| compound | symmetry | system | method | remark | result | observed |
|---|---|---|---|---|---|---|
| AuCuSn2 | P-3m1, #164 | -1.5% strain applied along the [1-100] axis | PET-OMAD-S (machine-learned potential) | - | E(ε) − E(0) 0.898 meV/atom; uniaxial stress (tension positive) -0.927 GPa | - |
| ordered Zr0.5Hf0.5O2 | Cmmm, #65 | lattice fixed to that of ZrGeO4 | HSE06@PBE | - | calculated smallest direct gap 5.996 eV | - |
| Ca3Hf3Al2C2 | P-4m2, #115 | [110] axis strained by +1%, remaining dimensions unchanged | DFT (PBE) | - | DOS within ~0.2 eV of EF 0.344 states/eV per atom; E(ε) − E(0) 1.079 meV/atom; uniaxial stress (tension positive) 1.732 GPa | - |
| GeSb2Te4 | - | 2D form | r2SCAN+rVV10 | doubtful | ionization potential (IP) 4.69 eV | - |
| InNO3 | R3m, #160 | - | DFT (PBE) | - | S-wave velocity of the polycrystalline material 1.128 km s⁻¹; θD from elastic constants 145.0 K | - |
| rock-salt MgS | Fm-3m | - | DFT (PBEsol) | - | VRH shear modulus G 55.19 GPa; E_Hill 134.3 GPa; elastic stiffness constant C11 154.1 GPa; elastic stiffness constant C12 41.48 GPa; elastic stiffness constant C44 54.45 GPa | - |
| NdCoAl | Pnma, #62 | - | DFT (PBE) | - | E_form -0.36 eV per atom | - |
| Rb2GeSe3 | C2/m, #12 | -2.4% strain applied along the [001] axis | PBE0@PBE | - | calculated smallest direct gap 3.252 eV | - |
| MnSbS2Br | C2/m, #12 | treated as non-magnetic | DFT (PBE) | doubtful: it includes the strain energy of another functional's geometry | energy relative to the FM-initialized state 1360 meV per Mn atom | - |
| LiScN2I2 | P21/c, #14 | - | TPSS | - | DOS within ~0.4 eV of EF 0.330 states/eV per atom | - |
| Fe5B2Ge | I4/mcm, #140 | - | PET-OMat-S (machine-learned potential) | - | minimum optical phonon frequency ω_min at the Γ point (imaginary modes negative) 140.5 1/cm | - |
| MnTe | P63/mmc, #194 | +2.25% shear, axes [0001] and [1-100] | DFT (PBE) | - | calculated band gap Eg 0.00 eV | unstrained MnTe (NiAs type, P63/mmc): band gap = 1.27 eV |
| W3Mo3B2P2 | Amm2 | -2% biaxial strain in the (001) plane | PET-MAD-S 1.6 (machine-learned potential) | - | volume per atom 12.5 A^3/atom | - |
| ScTaO4 | P-4m2, #115 | at p = 9 GPa | PET-OMat-S (machine-learned potential) | - | volume per atom 10.3 A^3/atom | - |
| SnMoSe4 | P2/m, #10 | - | rev-vdW-DF2 | - | E_form -0.33 eV per atom | - |
| In3Al3PAs5 | Cm, #8 | -4.5% strain applied along the [001] axis | DFT (PBEsol) | - | volume per atom 24.4 A^3/atom | - |
| Sn3PbSeS3 | P4/mmm, #123 | - | DFT (r2SCAN) | - | lattice parameter a 5.905 Å; c-axis lattice parameter 5.918 Å; crystallographic density Dx 5.942 g/cm3; average nearest-neighbor distance 2.953 Å | - |
| Al5BN6 | P3m1 | at 10 GPa | r2SCAN+rVV10 | - | me* 0.39 m₀ | - |
| ordered Ga0.75Al0.25As | Pmm2, #25 | (100)-plane biaxial strain: -1% | GFN1-xTB (tight binding) | without LO-TO splitting | ω_max(Γ) 335 1/cm | - |
| cubic SrTiO3 | - | (001)-plane biaxial strain: +3% | DFT (PBEsol) | - | minimum optical phonon frequency ω_min at the Γ point (imaginary modes negative) -228.2 1/cm | - |
| ordered YIn0.5Ga0.5O3 | P-6m2, #187 | - | SevenNet-0+D3(BJ) (machine-learned potential) | - | K0 156 GPa | - |
| SnBiSbS4 | - | sheet | DFT (PBE) | - | E_form -0.31 eV per atom | - |
| Ga2PF | R3m, #160 | - | DFT (PBE) | - | calculated smallest direct gap 0.971 eV | - |
| InP3O9 | Cc, #9 | (001)-plane biaxial strain: -1.5% | DFT (PBE) | - | E(ε) − E(0) 2.660 meV/atom; avg. in-plane stress (+ = tension) -1.750 GPa | - |